At the RPBE level, O in an interstitial position (O_i) in Ni (space group Fm-3m) (FM order, global-minimum site, CN(O–Ni) = 6) shows a minimum O-Ni distance of 1.92 Å and a distance between the O atom and the closest Ni site of the perfect lattice of 1.78 Å.